Formula; System; Functional; Remark; Result
bare TiN(100) surface; "reaction Mo(CO)6 → Mo(CO)5* + CO* at a full inhibitor layer of CF3COOH (bound by CF3COOH → C2O2F3* + ½ H2; 5.6 per nm²), 1.78 nm² cell"; optB88-vdW//r2SCAN+rVV10; "not checked against measurements; a surface atom is drawn up, over an unknown barrier; from a constrained structure, not a true saddle"; "TS energy relative to separated reactants 4.23 eV; barrier height measured from the adsorbed state 4.68 eV; ΔETS = ETS(with inhibitor) − ETS(without inhibitor), best site on each surface 5.05 eV"
bare Ru(0001); "reaction [C6H17N2Si]* + Ru(acac)2(CO)2 → [C6H17N2Si]Ru(acac)2(CO)* + CO (Ru(acac)2(CO)2 = bis(acetylacetonato)dicarbonylruthenium) at a full inhibitor layer of bis(dimethylamino)dimethylsilane (bound by SiMe2(NMe2)2 → SiC6H17N2* + ½ H2; 1.9 per nm²), 1.57 nm² cell"; rev-vdW-DF2//r2SCAN+rVV10; "not checked against measurements; from a constrained structure, not a true saddle"; "TS energy relative to separated reactants 1.51 eV; barrier height measured from the adsorbed state 2.13 eV"
amorphous HfO2 with 6.7 OH per 100 Å² of surface; "reaction Hf(NMe2)4 → HfC8H24N4(H)* (in which the surface's O-H bond parts, with what it took from the surface in brackets; Hf(NMe2)4 = tetrakis(dimethylamido)hafnium) at a full inhibitor layer of butanoic acid (bound by nPrCOOH + OH* → C4H7O2* + H2O; 5.0 per nm²), less one molecule per cell,, 1.19 nm² cell"; r2SCAN+rVV10; "not checked against measurements; one patch of a glass that a learned potential made"; "TS energy relative to separated reactants 0.16 eV; barrier height measured from the adsorbed state 1.02 eV"
w-CoO(0001) with a bridging OH density of 5.7 × 10¹⁴ cm⁻² (Co native oxide model); "reaction O-H* + MoO2Cl2 → O-MoO2Cl* + HCl at a full inhibitor layer of aniline (bound by aniline + OH* → C6H6N* + H2O; 3.6 per nm²), 1.40 nm² cell"; optB88-vdW//r2SCAN+rVV10; "not checked against measurements; this method nearly closes the oxide's gap"; "TS energy relative to separated reactants -1.35 eV; barrier height measured from the adsorbed state 0.74 eV; ΔETS = ETS(with inhibitor) − ETS(without inhibitor), best site on each surface 0.08 eV; reaction energy to the adsorbed products, relative to the separated reactants -1.84 eV; reaction energy from the separated reactants to the separated products -1.33 eV"
clean Mo(110); "reaction [C3H4F3S]* + MoO2Cl2 → Cl* + [C3H4F3S]MoO2Cl* at a full inhibitor layer of CF3C2H4SH (bound by CF3C2H4SH → C3H4SF3* + ½ H2; 5.9 per nm²), less one molecule per cell,, 1.54 nm² cell"; r2SCAN+rVV10; "not checked against measurements; from a constrained structure, not a true saddle; the reference layer relaxed to a lower form; the top may be a constrained point on the way into the layer"; TS energy relative to separated reactants 0.47 eV
clean Cu(111); "reaction [C4H3S]* + HfCp(NMe2)3 → NMe2* + [C4H3S]Hf(C5H5)(NMe2)2* (HfCp(NMe2)3 = (cyclopentadienyl)tris(dimethylamido)hafnium) at a full inhibitor layer of thiophene (bound by thiophene → C4H3S* + ½ H2; 4.7 per nm²), less one molecule per cell,, 1.48 nm² cell"; r2SCAN+rVV10; "not checked against measurements; from a constrained structure, not a true saddle"; "TS energy relative to separated reactants 1.74 eV; barrier height measured from the adsorbed state 2.58 eV"
bare W(110); "reaction MoF6 → MoF6* (between the inhibitors) at a full inhibitor layer of ethanol (bound by EtOH → C2H5O* + ½ H2; 6.7 per nm²), 1.48 nm² cell"; rev-vdW-DF2//r2SCAN+rVV10; "not checked against measurements; the top may be a constrained point on the way into the layer"; TS energy relative to separated reactants -0.56 eV
amorphous Al2O3 with 7.2 OH per nm²; "reaction WOCl4 → WOCl3* + Cl* at a full inhibitor layer of aniline (bound by aniline + OH* → C6H6N* + H2O; 4.5 per nm²), 1.11 nm² cell"; HSE06-D3(BJ)//r2SCAN+rVV10; "not checked against measurements; from a constrained structure, not a true saddle; one patch of a glass that a learned potential made; the slab has a lower form"; "TS energy relative to separated reactants 3.54 eV; ΔETS = ETS(with inhibitor) − ETS(without inhibitor), best site on each surface 4.89 eV"
clean Co(0001); "reaction MoCl5 → MoCl4* + Cl* at a full inhibitor layer of butanal (bound by butanal → C4H7O* + ½ H2; 6.1 per nm²), 1.47 nm² cell"; rev-vdW-DF2//r2SCAN+rVV10; "not checked against measurements; an unconfirmed saddle; the inhibitors move aside, over an unknown barrier"; TS energy relative to separated reactants 1.46 eV
amorphous SiO2 with 4.1 OH per 100 Å² of surface; "reaction RuCpEt(CO)2 → Ru(C5H5)Et(CO)* + CO (RuCpEt(CO)2 = dicarbonyl(cyclopentadienyl)(ethyl)ruthenium) at a full inhibitor layer of bis(dimethylamino)dimethylsilane (bound by SiMe2(NMe2)2 + H* → SiC4H12N* + C2H7N; 2.1 per nm²), less one molecule per cell,, 1.45 nm² cell"; r2SCAN+rVV10; "not checked against measurements; from a constrained structure, not a true saddle; one patch of a glass that a learned potential made; the reference layer relaxed to a lower form; the slab has a lower form"; "TS energy relative to separated reactants 1.91 eV; barrier height measured from the adsorbed state 2.68 eV; ΔETS = ETS(with inhibitor) − ETS(without inhibitor), best site on each surface 0.57 eV"
disordered RuO2 layer on Ru(0001), with 3.8 OH per nm² (a model of ruthenium's native oxide); "reaction O-H* + Ru(tmm)(CO)3 → O-Ru(CO)3(tmm·H)* (Ru(tmm)(CO)3 = tricarbonyl(trimethylenemethane)ruthenium) at a full inhibitor layer of pyridine (bound by pyridine → pyridine*; 1.9 per nm²), less one molecule per cell,, 1.57 nm² cell"; r2SCAN+rVV10; "not checked against measurements; from a constrained structure, not a true saddle; one patch of a glass that a learned potential made; the true top may be higher"; "TS energy relative to separated reactants -0.14 eV; ΔETS = ETS(with inhibitor) − ETS(without inhibitor), best site on each surface -0.05 eV"
bare WC(0001), W termination; "reaction RuCp2 → C10H9Ru* + H* (by C-H scission; RuCp2 = bis(cyclopentadienyl)ruthenium), 0.88 nm² cell"; optB88-vdW//r2SCAN+rVV10; "r2SCAN+rVV10 missed its lab check on barriers; the saddle may be that of another motion"; TS energy relative to separated reactants -1.47 eV
a-Si2N2O with mixed termination (1.7 NH2 + 3.4 OH + 3.4 NH per nm²); "reaction N-H* + Ru(EtCp)2 → N-Ru(EtCp)* + EtCpH (Ru(EtCp)2 = bis(ethylcyclopentadienyl)ruthenium) at a full inhibitor layer of (dimethylamino)trimethylsilane (bound by SiMe3(NMe2) + H* → SiC3H9* + C2H7N; 2.5 per nm²), 1.18 nm² cell"; rev-vdW-DF2//r2SCAN+rVV10; "not checked against measurements; a higher saddle may lie on the way; from a constrained structure, not a true saddle; its edge-sharing tetrahedra may be unusually reactive; one patch of a glass that a learned potential made; the slab has a lower form"; "TS energy relative to separated reactants 2.95 eV; barrier height measured from the adsorbed state 3.55 eV; ΔETS = ETS(with inhibitor) − ETS(without inhibitor), best site on each surface 1.64 eV"